Simulation summary

Pb2SbVO6 in Amm2, orthorhombic, +1.5% biaxial strain in the (100) plane | r2SCAN | computed lowest direct bandgap: 1.901 eV
LaVSe2Te2 in P-6m2, hexagonal | PBE+D3(BJ) | heat of formation: -0.7 eV per atom
CuFeSe2 in P-42m, tetragonal | r2SCAN (remark: not the ground state) | D(E) averaged from about 0.2 eV below to about 0.2 eV above E_F: 0.578 states/eV per atom | spin polarization ratio near the Fermi energy: -15.17 % | maximum local spin moment: 3.154 μ_B
Hf2TiSe6 in P-3m1, trigonal | HSE06 | computed band gap E_g: 0.6 eV
Cu3In5Al in P3m1, trigonal | PBEsol | volume: 19 Å3/atom
IrAl in R-3m, rhombohedral | LDA | volume: 14 Å3/atom
ordered GaP0.25As0.75 in Cm, monoclinic | LAK | effective mass of electrons: 0.09 m0; vs experiment: GaP0.25As0.75 (alloy, F-43m): electron mass 0.15 m_e (5.7e+18 carriers per cm³, 300 K, n-type, reflectivity and Faraday rotation)
GaBAsSb in Pmm2 | r2SCAN | heat of formation: 0.1 eV per atom
Zn2PbP2 in P-4m2 | PET-MAD-S 1.6 (machine-learned potential) | heat of formation: 0.1 eV per atom
ordered Sn0.5Ge0.5Te in P4/mmm, tetragonal, +2% biaxial strain in the (001) plane | r2SCAN | ε_⊥ (normal to the (001) plane): -0.044 %
ordered Mg0.5Zn0.5S in P3m1, trigonal | PBE | lowest zone-centre optic mode frequency (negative when imaginary): 76.47 1/cm
NbTi3C4 in Pmmm, orthorhombic, +1.2% biaxial strain in the (001) plane | GFN1-xTB (tight binding) | elastic strain energy: 4.230 meV per atom | direction-averaged in-plane stress σ_ip (positive for tension): 5.812 GPa
Ga2TeSe, sheet, +2% uniaxial strain along a shortest lattice vector | PBE | average nearest-neighbor distance: 2.536 Å | out-of-plane distance between the outermost atoms: 4.883 Å | shortest bond length from Se to its first coordination sphere: 2.542 Å | longest center-to-vertex distance in the Se coordination polyhedron: 2.567 Å | in-plane lateral strain: -0.440 %
InGaZnO4 in R3m, rhombohedral, -0.8% biaxial strain in the (0001) plane | r2SCAN+rVV10 | computed lowest direct bandgap: 1.747 eV; vs experiment: unstrained InGaZnO4 (R-3m): band gap 3.5 eV (single crystal)
MgZnSe2 in R3m, at 6 GPa | HSE06@PBE | computed band gap E_g: 3.0 eV
Sr2CP2Cl2 in C2/m, monoclinic | PBE | harmonic average of the effective mass of holes over crystal directions: 0.851 m0 | Voigt–Reuss–Hill shear modulus: 8.73 GPa | Young's modulus (Voigt–Reuss–Hill average): 23.93 GPa | Poisson's ratio (Voigt–Reuss–Hill average): 0.370 | speed of sound (longitudinal, polycrystalline): 3.923 km/s
Mg6Zn2Te7Se in Imm2 | PBEsol | harmonic average of the effective mass of holes over crystal directions: 0.471 m0
LuAgTe2 in I4/mcm, tetragonal | PBEsol | heat of formation: -0.5 eV per atom
PbAl2S4 in Cccm, orthorhombic, +2% biaxial strain in the (001) plane | PBEsol | lattice parameter along the a axis: 6.035 Å | b: 10.49 Å | unit-cell edge length c: 10.20 Å | density: 4.003 g/cm3 | average nearest-neighbor distance: 2.382 Å | shortest bond length from Al to its first coordination sphere: 2.267 Å; vs experiment: unstrained PbAl2S4 (tetragonal): density 4.08 g/cm³ (X-ray density)
PdGeO2 in R-3m, rhombohedral | PW91 | D(E) averaged from about 0.2 eV below to about 0.2 eV above E_F: 0.619 states/eV per atom | mean Fermi velocity ⟨v_F⟩: 2.488 10⁵ m/s
TaNbN2 in Pmm2, +3% biaxial strain in the (001) plane | r2SCAN | D(E) averaged from about 0.2 eV below to about 0.2 eV above E_F: 0.041 states/eV per atom
Ba2YTaF12 in C222, +2% uniaxial strain along [010] | PBEsol | volume: 15 Å3/atom
antiperovskite Fe3RhN in Pm-3m, cubic, +1% biaxial strain in the (001) plane | r2SCAN | computed band gap E_g: 0.0 eV
κ-Co3AlC in Pm-3m, cubic, +4.5% shear strain between [110] and [001] | r2SCAN | computed band gap E_g: 0.0 eV
Ge2SiC in Pmm2, orthorhombic, +2% uniaxial strain along [010] | r2SCAN (remark: without LO-TO splitting) | maximum zone-center phonon frequency (no LO-TO splitting): 762 1/cm
KNaNiF4 in I4mm, -2% uniaxial strain along [110] | PBEsol | mean transverse strain ε_trans: 0.698 %
KFeHf2O6 in Amm2, orthorhombic | PBEsol (remark: doubtful) | effective mass of electrons: 4.38 m0
KLaRu2O6 in I-42m, tetragonal, +1.5% biaxial strain in the (001) plane | LAK | magnetization M: 0.4 μB/atom
Sr2Ge2As3Cl3 in Cm, monoclinic | MACE-MPA-0 (machine-learned potential) (remark: doubtful: it relaxed to a cell whose proportions differ from the given one's by over 8%) | lowest zone-centre optic mode frequency (negative when imaginary): 39.56 1/cm
ordered Hf0.75Zr0.25O2 in P-4m2, tetragonal, -1.5% biaxial strain in the (100) plane | PET-MAD-S 1.6 (machine-learned potential) | volume: 11 Å3/atom
ordered K3Ta0.5Nb0.5Se8 in C2, monoclinic | PBE | harmonic average of the effective mass of holes over crystal directions: 1.406 m0
Sb2SSeI2 in Pmn21, +1.8% shear strain between [100] and [001] | PBEsol+D3 | effective mass of electrons: 0.31 m0